Calculations on ordered Ba0.5Sr1.5NiBiO6 [P-4m2, tetragonal] with DFT (PBEsol) (remark: doubtful: the cell and its end members may not have kept one structure) yield an energy of mixing from Ba2NiBiO6 and Sr2NiBiO6 in the Fm-3m structure of 0.697 meV/atom.